First-principles data

crystal; symmetry; case; method; density of states N(E) averaged over approximately EF ± 0.2 eV [states/eV per atom]; E(ε) − E(0) [meV/atom]; half-trace of the in-plane stress tensor (compression negative) [GPa]
Ba₄ZnCd; Cmmm, #65; -4.5% biaxial strain in the (001) plane, other dimensions held; GGA-PBEsol; 1.061; 21.96; -2.049